When GaAl5As6 (space group #8) (under uniaxial strain of +1% in the [100] direction) is calculated with PET-OMAD-S (machine-learned potential), the energy relative to the unstrained cell is 0.665 meV/atom and the uniaxial stress, positive in tension is 0.946 GPa.
When ScBa2BiO6 (space group #225) (100% unlike-species pairs, P4/mmm ordering) is calculated with MACE-MPA-0 (machine-learned potential), the shear modulus (Hill average) is 73.87 GPa, the Young's modulus (Hill average) is 182.9 GPa, the highest zone-centre vibration of the computed cell is 688.3 cm⁻¹, the energy relative to the P4/mmm order with 33% unlike pairs is -50.31 meV/atom, the Poisson's ratio (Hill average) is 0.238 and the longitudinal speed of sound in a polycrystal is 5.628 km/s.
When GaAlO3 (space group #148) is calculated with GGA-PBEsol, the elastic constant C33 is 398.3 GPa and the elastic constant C44 is 99.51 GPa.
We ran HSE on Ba3ZrPb2O9 (space group P-3m1) (on the lattice of Ba3ZrTi2O9) and found that its theoretical smallest direct gap is 3.652 eV.
We ran HSE on a sheet of FeCl3 (remark: not the ground state) and found that its theoretical band gap is 2.86 eV.
When β-Ag2HgI4 (+1.2% isotropic strain within the (001) plane) is calculated with GGA-PBEsol (remark: without LO-TO splitting), the top optical phonon is 127 cm-1.
When Ce2TiO6 (space group P-3m1) (on the lattice of Ce2ZrO6) is calculated with BLYP+U (remark: doubtful), the mean electron mass is 4.48 m_e.
We ran r²SCAN on Pt6TiSi2 (space group P-6) (-1% biaxial strain in the (0001) plane) and found that its volume is 14.9 Å³/atom.
When Ta3NbC4 (space group #12) is calculated with LDA, the density of states within about 0.2 eV of the Fermi level is 0.326 states/eV per atom.
We ran GGA-PBE on rock-salt LaAs (space group Fm-3m) and found that its lattice constant a is 6.195 Å, its density is 5.973 g/cm³, its mean distance to the nearest neighbour is 3.098 Å, its shortest distance from La to its first shell of neighbours is 3.098 Å and its longest distance from La to its first shell of neighbours is 3.098 Å. Measurements on it find a = 6.14 Å (rock salt).
When CuCl (space group #129) is calculated with HSE, the theoretical band gap is 2.18 eV. Measurements on CuCl (F-43m) find a band gap of 3.4 eV (direct).
We ran PBE+D3(BJ) on Al2PSb (space group #115) (remark: without LO-TO splitting) and found that its top optical phonon is 394 cm-1.
We ran PW91 on γ-Nb4N3 (+1.5% isotropic strain within the (110) plane) and found that its density of states within about 0.2 eV of the Fermi level is 0.424 states/eV per atom.
When InGa2PAs2 (space group #44) is calculated with GGA-PBE, the bulk modulus is 61 GPa.
When SnPtS2Te2 (space group #10) (under biaxial strain of +1.5% in the (001) plane, other dimensions fixed) is calculated with optB86b-vdW, the density of states within about 0.2 eV of the Fermi level is 0.217 states/eV per atom.
We ran HSE06@PBE on Hf3ZrO8 (space group #1) (strained +1.5% in shear between [010] and [001]) and found that its theoretical band gap is 5.81 eV.
We ran SCAN on Pt2GeSi (space group #26) and found that its density of states within about 0.2 eV of the Fermi level is 0.224 states/eV per atom.
When Ni3Ag2Cu3Al4 (space group P3m1) (on the lattice of Ni3Ag2Cu3In4) is calculated with GGA-PBEsol, the mean distance to the nearest neighbour is 2.523 Å and the mean distance from the Al site to its first shell of neighbours is 2.869 Å.
We ran r²SCAN on SrCaPt6O8 (space group Pm-3) (remark: doubtful: it includes the strain energy of another functional's geometry) and found that its energy of formation is -1.25 eV/atom.
We ran PET-OMat-S (machine-learned potential) on Rb4CuSbBr3 (space group #187) and found that its volume is 47.6 Å³/atom.
We ran GGA-PBE on CoAg (space group P63/mmc) and found that its net moment is 0.86 μB/atom.
We ran GGA-PBEsol on hexagonal-diamond Ge (space group #194) (-1.6% isotropic strain within the (10-10) plane) (remark: doubtful: the k-mesh, or the interpolation on it, may be too coarse) and found that its lowest optical phonon at the zone centre (negative if imaginary) is 44.07 cm⁻¹.
We ran PET-OMat-S (machine-learned potential) on Sc2Au2Sn (space group P4/mbm) and found that its energy of formation is -0.77 eV/atom.
When Ho2TbCo9Sn6 (space group P-62m) is calculated with GGA-PBE, the lattice constant a is 9.163 Å and the lattice constant c is 4.270 Å.
We ran HSEsol on Ba2RuSnO6 (space group #123) (remark: doubtful) and found that its net moment is 0.20 μB/atom.
We ran r²SCAN on ScInO3 (space group #8) and found that its mean electron mass is 0.40 m_e.
When Sb2SSeTe (space group #160) (+0.75% isotropic strain within the (0001) plane) is calculated with PBE+D3(BJ) (remark: doubtful), the static permittivity is 134.8.
When LiBa2Fe3O6 (space group #69) is calculated with PBE+U, the net moment is 0.00 μB/atom.
We ran optB88-vdW on TaTiIr2 (space group #123) (remark: doubtful) and found that its mean Fermi velocity is 3.966 10⁵ m/s.
We ran PET-OMat-S (machine-learned potential) on hexagonal NiSe (space group P63/mmc) (remark: without LO-TO splitting) and found that its top optical phonon is 221 cm-1.
When CsBrF6 (space group #148) (under uniaxial strain of -1.5% in the [0001] direction) is calculated with GGA-PBEsol, the lowest optical phonon at the zone centre (negative if imaginary) is 38.80 cm⁻¹, the mean electronic relative permittivity is 2.410, the long-wavelength refractive index (mean over directions) is 1.552 and the birefringence (extraordinary less ordinary index) is 0.027.
When Fe3Co3Si2 (space group #160) (-1.5% isotropic strain within the (0001) plane) is calculated with LDA, the largest spin moment on one atom is 2.835 μB.